crystal & space group & case & theory & remark & result \\
\hline
Rb2Sn2S3 & I213 & (100) surface & r2SCAN+rVV10 & perhaps lowered by a distortion & surface energy σ 0.4 J m-2 \\
Li2PbSiTe4 & I-42m & (100) face & r2SCAN+rVV10 & - & ionization potential (IP) 5.6 eV \\
Ti2MoC2N & R-3m & - & linear response in r2SCAN & - & electron-phonon mass enhancement parameter λ 0.47 \\
Fe2CoRu & Fm-3m & - & r2SCAN & - & density ρ 9.08 g/cc; energy relative to competing phases 55 meV/atom; cohesive energy (E_coh) 5.16 eV atom⁻¹; Fermi-level density of states 0.14 per eV per atom \\
Li2H & Pbcn & - & r2SCAN+rVV10 & - & calculated bandgap energy 0.0 eV \\
SnAs3 & Pnnm & temperature: 300 & Boltzmann equation in PET-MAD, on a structure that the potential relaxed and DFT didn't & - & coherence (tunnelling) conductivity normalised to total κ_L at 300 K (BTE, MLIP force constants) 0.67 %; relative weight of the four-phonon channel in the scattering of phonons that carry heat, from MLIP-based Boltzmann transport at 300 K 9.6 %; thermal-conductivity-weighted median phonon mean free path at 300 K from the BTE with a machine-learning interatomic potential 59.7 nm; κ_L along a at 300 K (MLIP, BTE) 2.02 W m-1 K-1; phononic thermal conductivity κ_ph parallel to the crystallographic b axis at 300 K from the BTE with a machine learning potential (MLP) 4.30 W m-1 K-1; MLIP-based BTE lattice thermal conductivity along c at 300 K 21.65 W m-1 K-1 \\
cubic pyrochlore Y2Ge2O7 & - & - & HSE06 & - & total magnetic moment per atom 0.0 μ_B/atom \\
Sb5Te4 & P-3m1 & - & r2SCAN & - & transport spin polarization (negative if minority spins dominate) 0.00 %; ω_p,min over all directions 3.06 eV; free-carrier plasma frequency along the direction where it is highest 4.39 eV; product of bulk resistivity and electron mean free path 22.0 10⁻¹⁶ Ω m²; ρλ along the best axis 18.6 10⁻¹⁶ Ω m²; resistivity–mean free path product along the least favorable axis 34.4 10⁻¹⁶ Ω m² \\
Pb4La2O7 & P-1 & - & HSE06 & - & total magnetic moment per atom 0.0 μ_B/atom \\
FeN & F-43m & - & r2SCAN & - & density ρ 5.28 g/cc \\
PaUTi & C2/m & - & r2SCAN & - & maximum on-site magnetic moment 0.84 Bohr magnetons; μ_0M_s 0.00 T; spin polarization ratio at the Fermi energy (absolute value) 0.00 %; energy change from FM to the most stable non-FM ordering -29 meV per magnetic atom \\
Cd2GeSiP4 & I-4 & - & r2SCAN & - & high-frequency dielectric constant ε_∞ (r2SCAN) 10.20 \\
HgGeS & P21/m & - & G0W0 from r2SCAN (with r2SCAN's spin-orbit coupling added) & - & calculated direct QP gap (G₀W₀+SOC) 1.69 eV; calculated minimum direct gap minus fundamental gap from G0W0 with spin-orbit coupling 0.93 eV \\
Sc3SeS3 & Cc & - & r2SCAN & - & density ρ 3.56 g/cc; energy relative to competing phases 11 meV/atom; cohesive energy (E_coh) 5.49 eV atom⁻¹; Fermi-level density of states 0.37 per eV per atom \\
GeNb9O9Cl20F & P1 & - & r2SCAN+D4 & - & E_f -2.1 eV atom⁻¹ \\
LuScPd4Ag4 & Amm2 & - & PBEsol & - & total magnetic moment per atom 0.0 μ_B/atom \\
Si16BC14N & Pmm2 & carriers: holes & HSE06 with spin-orbit coupling where it matters, averaged at 300 K, over all directions & - & average effective mass of holes with the HSE06 hybrid functional 0.64 m₀ \\
ScTiCuAl4Si & Pmm2 & - & r2SCAN & - & bulk modulus 110 GPa \\
Cs2CdSnTe4 & I-42m & - & HSE06 & - & calculated bandgap energy 1.6 eV \\
Cu2CdSnSe2S2 & Fmm2 & temperature: 300 & Boltzmann equation in PET-MAD, on a structure that the potential relaxed and DFT didn't & - & Tr(κ_L)/3 at 300 K (BTE, ML interatomic potential) 4.04 W m-1 K-1; lattice contribution to the thermal conductivity at 300 K, maximum over all directions (Boltzmann transport, machine-learnt potential) 4.09 W m-1 K-1; lattice thermal conductivity along the least conductive direction at 300 K (BTE, machine-learned potential) 4.00 W m-1 K-1; MLIP-based Boltzmann-transport lattice thermal conductivity anisotropy (highest/lowest direction) at 300 K 1.02; mean phonon thermal conductivity κ_ph at 300 K for isotopically pure material (Boltzmann transport, machine-learned force field) 4.08 W m-1 K-1; mode-averaged relative phonon linewidth ⟨Γ/ω⟩ (MLFF + BTE, 300 K) 4.00 % \\
Ag2CdSiTe4 & I-4 & temperature: 300 & r2SCAN & - & κ_L,c(300 K) from DFT (r2SCAN) + phonon BTE 1.03 W m-1 K-1 \\
Ca6CBi2 & Fm-3m & temperature: 900, bands: hse06, carriers: holes, doping: 19 & AMSET without the carriers' screening of phonons (r2SCAN's bands fitted to HSE06's, with spin-orbit coupling) & - & hole mobility at 900 K (AMSET) 2 cm²/Vs; AMSET-calculated p-type mobility at 900 K along the axis with the second-highest mobility 2 cm²/Vs; polar optical phonon (POP) fraction of intrinsic hole scattering at 900 K 90 %; intrinsic hole–polar-phonon scattering rate at 900 K 396.4 per ps; AMSET-calculated mobility at 900 K for a hole concentration of 10¹⁹ cm⁻³ 2 cm²/Vs; AMSET electrical conductivity at 900 K for a hole concentration of 10¹⁹ cm⁻³ 6 S/cm \\
CaMo3O6 & Cm & - & r2SCAN & - & total magnetic moment per atom 0.0 μ_B/atom \\
ZrNb3O & P4/nmm & - & r2SCAN & - & intrinsic resistivity at 300 K 31 uOhm cm \\
Mg3Ga8Se9S6 & P1 & - & r2SCAN & - & total magnetic moment per atom 0.0 μ_B/atom \\
La5Pb2Ge2 & Cmce & (100) face & r2SCAN & - & surface energy σ 0.8 J m-2 \\
SrLa2Si2O8 & R-3m & - & r2SCAN+rVV10 & without LO-TO splitting & highest Γ-point phonon frequency 922 cm-1 \\
VPO5 & P4/n & temperature: 300 & Boltzmann equation in PET-MAD, on a structure that the potential relaxed and DFT didn't & - & coherence (tunnelling) conductivity normalised to total κ_L at 300 K (BTE, MLIP force constants) 3.67 %; relative weight of the four-phonon channel in the scattering of phonons that carry heat, from MLIP-based Boltzmann transport at 300 K 8.5 %; thermal-conductivity-weighted median phonon mean free path at 300 K from the BTE with a machine-learning interatomic potential 29.1 nm; κ_L along a at 300 K (MLIP, BTE) 10.92 W m-1 K-1; phononic thermal conductivity κ_ph parallel to the crystallographic b axis at 300 K from the BTE with a machine learning potential (MLP) 10.92 W m-1 K-1; MLIP-based BTE lattice thermal conductivity along c at 300 K 2.55 W m-1 K-1 \\
YSe2S & Cmcm & - & r2SCAN+rVV10 & - & E_f -1.5 eV atom⁻¹ \\
LiTi2Te4 & P-3m1 & - & r2SCAN+rVV10 & - & bulk modulus 36 GPa \\
Cu2WS4 & P-42c & - & r2SCAN+rVV10 & - & pressure dependence of the mean index of refraction d⟨n⟩/dP 42.43 10⁻³ per GPa; stress-optical constant C_max 17.6 per TPa; highest AO figure of merit for longitudinal acoustic waves 66.94 10⁻¹⁵ s³/kg; max. Brillouin FOM (n⁷p²/ρv) 1404 10⁻⁹ m² s/kg \\
CuHgCdInTe4 & I-4 & - & r2SCAN & - & V/N 33 A^3/atom \\